Calculated properties

r2SCAN run on HfPd9Cu2 in #123 finished: dNN(Pd–Cu) = 2.69 Å, nearest-neighbour spacing d(Pd–Pd) = 2.72 Å, dNN(Hf–Pd) = 2.78 Å
r2SCAN run on RbK3Os2O6 in #147 finished: dNN(Os–O) = 1.78 Å, dNN(K–O) = 2.69 Å, dNN(Rb–O) = 2.86 Å
r²SCAN+rVV10 run on Rb2TlIrCl6 in #59 finished: dNN(Ir–Cl) = 2.35 Å, dNN(Tl–Cl) = 2.92 Å, dNN(Rb–Cl) = 3.43 Å
r²SCAN+U+rVV10 run on Na3Tl3MnBr8 in #166 finished: dNN(Mn–Br) = 2.73 Å, dNN(Na–Br) = 2.93 Å, dNN(Tl–Br) = 3.28 Å
r2SCAN run on MnZn2 in #189 finished: nearest-neighbour spacing d(Zn–Zn) = 2.54 Å, dNN(Mn–Zn) = 2.62 Å
r2SCAN run on Sc2Si9B36C in Cm finished: dNN(B–C) = 1.61 Å, nearest-neighbour spacing d(B–B) = 1.68 Å, dNN(Si–C) = 1.82 Å, dNN(Si–B) = 1.93 Å, nearest-neighbour spacing d(Si–Si) = 2.35 Å, dNN(Sc–B) = 2.70 Å
r²SCAN+rVV10 run on PtIn6Bi2 in P-62m finished: dNN(Pt–In) = 2.84 Å, dNN(In–Bi) = 3.12 Å
r2SCAN run on Hf4InGeC2 in #187 finished: dNN(Hf–C) = 2.26 Å, dNN(Hf–Ge) = 2.86 Å, dNN(Hf–In) = 3.13 Å
r2SCAN run on SrCaAg2 in #38 finished: nearest-neighbour spacing d(Ag–Ag) = 2.86 Å, dNN(Ca–Ag) = 3.20 Å, dNN(Sr–Ag) = 3.29 Å
r2SCAN run on Sc3Cu2In3 in #189 finished: dNN(Sc–Cu) = 2.79 Å, dNN(Cu–In) = 2.80 Å
r²SCAN+rVV10 run on C16H16N6O8 in #5 finished: dNN(H–O) = 0.98 Å, dNN(H–N) = 1.03 Å, dNN(C–H) = 1.08 Å, dNN(O–N) = 1.23 Å, dNN(C–N) = 1.33 Å
r2SCAN run on LaNiCuAl in #160 finished: dNN(Ni–Al) = 2.46 Å, dNN(Cu–Al) = 2.51 Å, dNN(La–Ni) = 2.81 Å